Crystal & Symmetry & Method & v$_{L}$ (polycrystal) [km/s] & v$_{t}$ (polycrystal) [km/s] & θ$_{D}$ from elastic constants [K] \\
\hline
Mg-Pd-Au-Al compound Mg$_{4}$Pd$_{3}$AuAl$_{2}$ & C2 & DFT-PBEsol & 4.738 & 2.445 & 313.7 \\